Computed values

a-In–Ga–Zn–O with cation ratio In:Ga:Zn = 2:2:1, O atom (bonded to 2 In and 1 Ga; 3.73 Å from the defect) at interstitial H (charge +1; as a hydroxyl; nearest metals Ga at 2.4 Å, In at 2.6 Å, In at 2.7 Å, In at 3.0 Å and Ga at 3.3 Å)
functional: HSE06 on r2SCAN geometries
remark: such values missed their lab check; a learned potential made the glass; includes a lasting rearrangement of the glass
¹⁷O quadrupole coupling constant (C_Q): 4.81 MHz

a-In–Ga–Zn–O with cation ratio In:Ga:Zn = 5:1:3, O atom (bonded to 2 In and 2 Zn; 3.82 Å from the defect) at an O vacancy (charge +2; the missing O was bonded to 1 Ga and 2 Zn; nearest metals Zn at 2.4 Å, Zn at 2.5 Å, Ga at 2.7 Å, In at 2.9 Å and Ga at 3.4 Å)
functional: r²SCAN
remark: such values missed their lab check; a learned potential made the glass; the sign means little, as η is near 1
¹⁷O quadrupole coupling constant (C_Q): -3.25 MHz
ηQ: 0.95

amorphous In2O3, O atom (bonded to 3 In; 3.28 Å from the defect) at an O vacancy (charge +2; the missing O was bonded to 4 In; nearest metals In at 2.2 Å, In at 2.3 Å, In at 2.3 Å, In at 2.7 Å and In at 3.6 Å)
functional: r²SCAN
remark: such values missed their lab check; a learned potential made the glass; includes a lasting rearrangement of the glass
¹⁷O quadrupole coupling constant (C_Q): 4.98 MHz
ηQ: 0.66

a-In–Ga–Zn–O with cation ratio In:Ga:Zn = 2:1:1, O atom (bonded to 1 In, 1 Ga and 1 Zn; 3.27 Å from the defect) at interstitial H (charge +1; as a hydroxyl; nearest metals In at 2.6 Å, In at 2.7 Å, In at 2.7 Å, Zn at 2.8 Å and Ga at 3.2 Å)
functional: r²SCAN
remark: such values missed their lab check; a learned potential made the glass
¹⁷O quadrupole coupling constant (C_Q): 6.00 MHz
ηQ: 0.07

reduced-density amorphous InGaZnO4 (ρ = 5.24 g cm⁻³), O atom (bonded to 2 In and 2 Zn; to 2 In and 1 Zn without the defect; 3.52 Å from the defect) at an O vacancy (charge +2; the missing O was bonded to 3 In and 1 Zn; nearest metals In at 2.4 Å, In at 2.6 Å, Zn at 2.8 Å, In at 3.2 Å and Zn at 3.3 Å)
functional: r²SCAN
remark: such values missed their lab check; a learned potential made the glass; includes a lasting rearrangement of the glass
¹⁷O quadrupole coupling constant (C_Q): 2.02 MHz
ηQ: 0.86

a-In–Ga–Zn–O with cation ratio In:Ga:Zn = 4:2:3, O atom (bonded to 3 In and 1 Ga; 3.85 Å from the defect) at interstitial H (charge -1; as a hydroxyl; nearest metals Zn at 2.5 Å, Zn at 2.5 Å, In at 2.6 Å, In at 2.9 Å and In at 3.0 Å)
functional: LAK on r2SCAN geometries
remark: such values missed their lab check; a learned potential made the glass; it may ionize in a larger cell; metals trap two of the electrons, and in HSE06 such forms are almost never as stable as charge +1
¹⁷O quadrupole coupling constant (C_Q): 2.52 MHz

a-In–Ga–Zn–O with cation ratio In:Ga:Zn = 2:1:3, O atom (bonded to 2 In and 2 Zn at 1.88 to 2.39 Å), defect-free, quenched sample 1
functional: LAK on r2SCAN geometries
remark: such values missed their lab check; a learned potential made the glass
¹⁷O quadrupole coupling constant (C_Q): 3.23 MHz

amorphous In-Zn mixed oxide with a molar In-to-Zn ratio of 1:3, O atom (bonded to 4 Zn; 3.73 Å from the defect) at interstitial H (charge -1; as H on metal; nearest metals Zn at 1.7 Å, Zn at 1.7 Å, Zn at 2.5 Å, Zn at 2.7 Å and Zn at 2.8 Å)
functional: LAK on r2SCAN geometries
remark: such values missed their lab check; a learned potential made the glass; usually not the lowest form at this charge
¹⁷O quadrupole coupling constant (C_Q): 1.45 MHz

a-In–Ga–Zn–O with cation ratio In:Ga:Zn = 2:1:2, O atom (bonded to 3 Zn at 1.90 to 1.94 Å), defect-free, quenched sample 3
functional: r2SCAN with semicore states
remark: such values missed their lab check; a learned potential made the glass
¹⁷O quadrupole coupling constant (C_Q): 2.92 MHz

amorphous In-Zn mixed oxide with a molar In-to-Zn ratio of 1:5, O atom (bonded to 4 Zn; 3.50 Å from the defect) at an O vacancy (charge 0; the missing O was bonded to 1 In and 3 Zn; nearest metals Zn at 1.6 Å, Zn at 1.7 Å, In at 2.2 Å, Zn at 2.6 Å and Zn at 3.1 Å)
functional: LAK on r2SCAN geometries
remark: such values missed their lab check; a learned potential made the glass
¹⁷O quadrupole coupling constant (C_Q): -2.55 MHz

a-In–Ga–Zn–O with cation ratio In:Ga:Zn = 1:1:4, O atom (bonded to 1 In and 3 Zn at 1.92 to 2.15 Å), defect-free, quenched sample 2
functional: HSE06 on r2SCAN geometries
remark: such values missed their lab check; a learned potential made the glass
¹⁷O quadrupole coupling constant (C_Q): -3.56 MHz

amorphous In-Ga-Zn oxide (In:Ga:Zn = 5:1:6), O atom (bonded to 1 Ga and 3 Zn; 3.42 Å from the defect) at interstitial H (charge -1; as a hydroxyl; nearest metals In at 2.6 Å, In at 2.7 Å, In at 2.7 Å, Zn at 2.8 Å and Ga at 2.9 Å)
functional: HSE06 on r2SCAN geometries
remark: such values missed their lab check; a learned potential made the glass; metals trap two of the electrons, and in HSE06 such forms are almost never as stable as charge +1; includes a lasting rearrangement of the glass
¹⁷O quadrupole coupling constant (C_Q): 4.91 MHz